Within optB88-vdW//r2SCAN+rVV10, MoOCl4 adsorbed on a full inhibitor layer of acetic acid (bound by AcOH → C2H3O2* + ½ H2; 5.6 per nm²), less one molecule per cell, on TiN (100), bare (in-plane cell area 1.78 nm²) (remark: not checked against measurements) is found to have an adsorption energy of the intact molecule, negative when bound of -3.54 eV.
the FCC Cu symmetric tilt grain boundary (Σ33, rotation axis [1-10], GB plane (118)) was studied in r2SCAN (remark: not checked against measurements; a lower structure may exist; may depend on the cell's size), where its W_sep equals 3.10 J m-2.
The reaction O-[C3H9Si]* + SiH2(NEt2)2 → O-SiH2(NEt2)* + [C3H9Si]NEt2 (SiH2(NEt2)2 = bis(diethylamino)silane) at a full inhibitor layer of (dimethylamino)trimethylsilane (bound by SiMe3(NMe2) + H* → SiC3H9* + C2H7N; 2.8 per nm²), less one molecule per cell, on non-crystalline SiO2 with 4.1 surface OH groups per square nanometer (in-plane cell area 1.45 nm²) was studied in rev-vdW-DF2//r2SCAN+rVV10 (remark: not checked against measurements; one patch of a glass that a learned potential made; the slab has a lower form), where its energy change of reaction from isolated reactants to adsorbed products equals 0.37 eV and its overall reaction energy, separated reactants to separated products equals 0.10 eV.
the gas-phase ion-pair formation e⁻ + Ru(C6H6)(cod) → Ru(C6H6)⁻ + cod⁺ + e⁻ (cod: 1,5-cyclooctadiene) was studied in PBE0-D3(BJ)//ωB97X-D3(BJ) (remark: not checked against measurements), where its reaction threshold energy from thermochemistry at 0 K equals 11.51 eV.
Vanadium at the In position in IGZO (R3m) was studied in HSE06 (remark: less sure for a partly filled d or f shell; the host's gap may be too narrow; this method missed its lab check), where its (+2/+1) CTL above the VBM equals 1.00 eV, its (+2/+1) CTL below the CBM equals 2.04 eV, its (+1/0) CTL above the VBM equals 1.92 eV and its (+1/0) CTL below the CBM equals 1.11 eV.
Within RPBE//rev-vdW-DF2, the reaction Mo(NH2)* → Mo(NH)* + H* on Mo/N-terminated β-Mo2N(001) is found to have an Ea from the adsorbed reactant of 1.27 eV.
Within RPBE on r2SCAN+rVV10 geometries, Ir/1T-HfS2 monolayer with one upper-face S monovacancy (one Ir atom, no substrate) (remark: not checked against measurements) is found to have an activation energy for passing through the sheet from above, starting from the landing site of 1.90 eV and an energy barrier for penetration through the sheet from below, measured from the landing site of 1.84 eV.
Within PBE0-D3(BJ)//ωB97X-D3(BJ), the gas-phase dissociative ionization e⁻ + In(C5Me5)Me2 → In(C5Me5)Me⁺ + CH3 + 2 e⁻ (remark: not checked against measurements) is found to have a reaction threshold energy from thermochemistry at 0 K of 7.74 eV.
Within ωB97M-V//ωB97X-D3(BJ), the reaction Pd(O2CH)⁺(g) → Pd⁺(g) + O2CH(g) (remark: not checked against measurements) is found to have a dissociation energy at 0 K of 2.04 eV.
Within r2SCAN, Ag on Al's site in wurtzite AlN (P63mc) (remark: the spin is unsure) is found to have a μ_Ag in the PAW sphere at defect charge state q = -1 of 0.28 μB.
Al at the Ga position (Al_Ga) in zinc-blende gallium(III) antimonide (neutral, defect concentration 1 × 10²⁰ cm⁻³) was studied in PBEsol (partly with r2SCAN force constants) + T-matrix and Boltzmann transport (remark: the same calculation in r2SCAN missed its lab check; the host's gap nearly or wholly closes in this functional), where its mean phonon scattering rate at 0.5 THz due solely to defect-induced IFC changes equals 0.0010 ns⁻¹, its mean phonon scattering rate at 1 THz due solely to defect-induced IFC changes equals 0.038 ns⁻¹, its mean phonon scattering rate at 1.5 THz due solely to defect-induced IFC changes equals 1.2 ns⁻¹, its mean phonon scattering rate at 2 THz due solely to defect-induced IFC changes equals 1.0 ns⁻¹ and its mean phonon scattering rate at 3 THz due solely to defect-induced IFC changes equals 0.083 ns⁻¹.
Within DD-r2SCAN, Sn at the Al position (Sn_Al) in corundum (aluminium oxide) (most stable geometry for each charge state) (remark: not checked against measurements) is found to have a lowest principal elastic dipole moment at charge -1 and EF = Ev (positive sign: defect expands the lattice) of 12.9 eV, a second-largest principal value of the elastic dipole tensor Pij at q = -1 with the Fermi level at the valence band edge (positive sign for expansion) of 37.0 eV and a highest elastic dipole principal value for the defect with charge -1, Fermi level at the top of the valence band (expansion positive) of 37.0 eV.
the reactant complex of the gas-phase reaction Hf(CH3O)3Cp + cyclo[OSiH2OSiH2OSiH2] → Hf(OSiH2OSiH2OSiH2(cyclo[CHCHCHCHCH]))(CH3O)3 (singlet; second reactant: a molecular model of a siloxane ring of three Si; surface modeled: silica) was studied in PW6B95-D3(BJ)//ωB97X-D3(BJ) (remark: not checked against measurements), where its H(298 K) − ΣH(free reactants, 298 K) equals -61.3 kJ mol⁻¹.
substitutional F at the O site in a-InGaZnO with In:Ga:Zn = 3:2:1 (fluorine incorporated as fluoride, bridging two indium atoms at 2.13 and 2.21 Å, defect charge +1) was studied in r2SCAN (remark: a learned potential made the glass), where its maximum harmonic wavenumber ν̃_max of the defect atoms, host held fixed equals 402 1/cm and its net charge on that F (Bader partitioning) equals -0.80 e.
atomic F adsorbed on Ru(0001) precovered with 11.8 O per nm² (1.02 nm² cell) was studied in optB88-vdW//rev-vdW-DF2 (remark: the same calculation in rev-vdW-DF2 missed its lab check on clean surfaces), where its ΔE_ads (negative for stable adsorption) equals -3.47 eV and its adsorption energy relative to that on the clean surface (positive = destabilized) equals 0.78 eV.
the reactant complex of the gas-phase ligand exchange Co(tmeda)Cl2 + AlH3 → CoH(tmeda)Cl + AlH2Cl (quartet; tmeda: tetramethylethylenediamine) was studied in ωB97M-V//ωB97X-D3(BJ) (remark: not checked against measurements), where its H(298 K) − ΣH(free reactants, 298 K) equals -96.2 kJ mol⁻¹.
the aqueous cleavage of the Si-N bond of Si(NH2)-NH at a corner of the cage Si4(NH)6, whose other corners bear H (a cluster model of silicon nitride) by H3PO4 (3 further explicit waters, etchant at 1 mol/L, direct path with no adduct) was studied in LC-ωPBE-D3(BJ)/SMD//B3LYP-D4 (remark: this method missed its lab check; ωB97M-V's Si-N barriers are far below those from measured etch rates), where its Gibbs free energy barrier at 25 °C (largest rise from the reactants or any preceding minimum) equals 17.3 kJ mol⁻¹ and its log10 of the Eyring rate constant per bond (s⁻¹) at 25 °C and 1 M etchant equals 9.8.
Within r2SCAN ΔSCF on r2SCAN+rVV10 geometries, an N atom (in C4H13HfN2; bonded to 2 C and Hf) of the adsorbed product of the step O-Hf(NMe2)3* → O-HfH(NMe2)2* + MeN=CH2 (earlier: Hf(NMe2)4 binds at O-H and loses NMe2 as HNMe2) on OH-terminated m-HfO2(-111) (terminal OH: 2.3 nm⁻², bridging OH: 2.3 nm⁻²) (at a coverage of 0.76/nm²) (remark: not checked against measurements; the product may have lower forms) is found to have a N 1s ΔBE (ref.: N bound to 2 C and 1 Hf in gaseous Hf[N(CH3)2]4) of -0.29 eV, an initial-state component of the N 1s XPS chemical shift with respect to N bonded to 2 C and Hf in gaseous tetrakis(dimethylamido)hafnium of 0.58 eV and a N 1s final-state shift referenced to N bonded to 2 C and Hf in gaseous TDMAHf of -0.87 eV.
Within ωB97M-V/SMD//B3LYP-D4 with no outer waters, [Nb(O2)2(OH)(H2O)3]⁰(aq) (distorted dodecahedral, singlet, ligand bound by 4 O; ligand, in any protonation state: peroxide) is found to have a HOMO eigenvalue of -9.027 eV, a lowest unoccupied molecular orbital (LUMO) energy (state may be diffuse) of 0.669 eV, an implicit solvation energy of -216.7 kJ mol⁻¹ and a dipole moment of 14.76 D.
Within HSE06, a missing Si atom close to the Si3N4/Si(001) heterointerface (d = 3.8 Å into Si from interface 2, 4 bonded Si neighbours) (remark: one site in one model; one charge is only metastable; a nearby site is lower; a lower state of another sort isn't counted; includes a wider rearrangement of the stack; not converged with the cell's size; this method missed its lab check) is found to have a Fermi energy relative to the Si VBM at which charge states +2 and +1 are equally stable of -0.32 eV, a thermodynamic transition level (+2/+1), energy below the conduction band minimum of Si of 1.44 eV, a (+2/+1) charge transition level above the a-Si3N4 VBM of 1.09 eV and an energy from the +2/+1 transition level up to the amorphous Si3N4 CBM of 3.35 eV.
Within PBEsol, diffusion of Ge-site Te via Ge vacancies in diamond-cubic germanium (path: the lowest for long-range travel, charge -2) (remark: the same calculation in r2SCAN missed its lab check) is found to have a ΔP_min, lowest principal value of the transition-state elastic dipole tensor less the orientational average of the ground-state one (P > 0 for expansion) of -3.4 eV, an intermediate principal component of the activation elastic dipole, saddle point minus orientation-averaged ground state (positive if it expands the crystal) of 0.5 eV and a largest principal value of the saddle-point elastic dipole tensor relative to the orientationally averaged ground-state dipole tensor (positive for lattice expansion) of 2.2 eV.
Within transition-state theory on optB88-vdW//r2SCAN+rVV10, the reaction Si-H* + HfI4 → Si-I* + HfHI3 on 2×1-reconstructed Si(100) with both atoms of each dimer terminated by one H apiece (A = 1.18 nm², P = 10 Pa) (remark: not checked against measurements) is found to have a −kB d ln k_des/d(1/T) of the gaseous product at 250 °C of 0.82 eV and a log10 k in s⁻¹ for the product desorption step at 250 °C of 10.4.
Within CCSD(T)//ωB97X-D3(BJ), gaseous ZrBr2 (name: zirconium dibromide) (remark: not a one-electron transition, so may not be a spectrum's first strong band) is found to have a vertical IP of 7.51 eV.
Within RPBE//rev-vdW-DF2, the reaction SiCl2F2* → SiClF2* + Cl* on Ni/Si-terminated NiSi(111) (remark: not checked against measurements) is found to have a reaction energy with each species adsorbed separately of -1.18 eV.
the dissociation of an isolated TeO2F2 molecule into TeOF2 and O⁻ upon capture of a free electron was studied in ωB97M-V//ωB97X-D3(BJ) (remark: not checked against measurements; unsure, as CCSD(T) disagrees), where its reaction threshold energy from thermochemistry at 0 K equals 0.26 eV.
The reaction Hf(NEtMe)4 → Hf(NEtMe)3* + NEtMe* (dissociative adsorption) on unpassivated β-Si3N4(0001) (in-plane supercell area 1.50 nm²) was studied in r2SCAN+rVV10, where its d(Hf–N) at the TS (bond formed) equals 2.17 Å, its d(N–Si) at the TS (bond formed) equals 1.78 Å, its transition-state interatomic distance of the Hf–N bond broken in the reaction equals 3.17 Å and its minimum possible magnitude of the imaginary frequency at the saddle point equals 62 1/cm.
Within ωB97M-V//ωB97X-D3(BJ), the ionizing electron–MoH(CO)3 collision producing MoH(CO)2 + CO⁺ + 2e in the gas phase (remark: not checked against measurements) is found to have a reaction threshold energy from thermochemistry at 0 K of 15.59 eV.
A vacancy of As next to interstitial H in zinc-blende AlAs (F-43m) (in its lowest form at each charge) was studied in HSE06 (remark: not checked against measurements), where its ΔV_rel (q = +2, EF = EV) equals 8.4 Å^3, its relaxation volume in charge state +2 with the Fermi level at the conduction band minimum equals 1.7 Å^3, its dE_f/dε_∥ ((001) biaxial strain, tension positive, charge state +2, EF = E_VBM) equals -41 meV/%, its minimum ∂E_form/∂ε over orientations, uniaxial tension along [110] with lateral relaxation, charge state +2, Fermi level at Ev equals -26 meV/% and its max. dE_f/dε over orientations (uniaxial stress ∥ [110], tensile ε > 0, q = +2, EF = E_VBM) equals -15 meV/%.
an O vacancy in amorphous Ga2O3 (180-atom sample no. 2) was studied in DD-PBE0 + transition-state theory with r2SCAN prefactors (remark: a learned potential made the glass; not checked against measurements), where its activation energy of diffusion for the defect in the +2 charge state, 100–400 °C equals 1.81 eV and its log D0 (base 10, D0 in cm²/s) from the Arrhenius relation D = D0 exp(-Ea/kT), q = +2, 100 to 400 °C equals -1.6.
Within HSE06, BeO (wurtzite), Zn content 41.7% of cation sites (fully relaxed, single Be28Zn20O48 SQS, single domain) (remark: not checked against measurements) is found to have a d33,f with in-plane substrate clamping, along c of 2.61 pm/V.
Within scalar-relativistic MP2, a neutral Mg atom interacting with a neutral Al atom in vacuum (lowest electronic state found, relative to the separated-atom limit) (remark: not checked against measurements) is found to have a V(r = 0.35 Å) of 1039.9 eV, a V(r = 0.4 Å) of 752.8 eV, a V(r = 0.45 Å) of 568.6 eV, a V(r = 0.5 Å) of 447.2 eV, a V(r = 0.6 Å) of 282.6 eV and a V(r = 0.7 Å) of 165.6 eV.
Within r2SCAN + transition-state theory, an interstitial H2 molecule in amorphous In-Ga-Zn oxide (In:Ga:Zn = 5:1:3) (mean over sites beside voids) (remark: a learned potential made the glass; not checked against measurements) is found to have a log10(Γ/s⁻¹) of the minimum-barrier H2 → H(metal) + hydroxyl transition, q = 0, T = 100 °C of 7.5, a log10(Γ/s⁻¹) of the minimum-barrier H2 → H(metal) + hydroxyl transition, q = 0, T = 250 °C of 8.9 and a log10(Γ/s⁻¹) of the minimum-barrier H2 → H(metal) + hydroxyl transition, q = 0, T = 400 °C of 9.6.